DFT results

Compound; Space group; System; Theory; Remark; Volume per atom [Å³/atom]
Mg3Ir2PtIn3; P-62m, No. 189; -; r2SCAN; -; 17.7
RhPdZnGa; P4mm, No. 99; -; r2SCAN+D3(BJ)-ATM; -; 13.6
Ru5Ir; P-62m; -; BEEF-vdW; -; 14.0
Ga2AlSb3; I-4m2, No. 119; +2.4% uniaxial strain along [100]; PBEsol; -; 29.2
CaMgSn2O6; Imm2; -; PBEsol; -; 12.0
CdSn3S4; P4/mmm, No. 123; -; AM05; -; 22.8
ordered ZrS1.5Te0.5; P3m1, No. 156; -; rVV10; -; 25.1
Ta2Al3; C2/m; -; SevenNet-l3i5 (machine-learned potential); doubtful: it relaxed to a cell whose proportions differ from the given one's by over 8%; 16.4
Rb2AgRhF6; Fm-3m, No. 225; -; PET-MAD-S 1.6 (machine-learned potential); -; 16.5
NaScCuAgCl6; R3, No. 146; -; HSEsol+SOC; -; 22.7
In6NP4As; P3m1; -; OFR2; -; 24.1
In2IClBr4; P1, No. 1; -; MACE-MPA-0+D3(BJ) (machine-learned potential); -; 32.5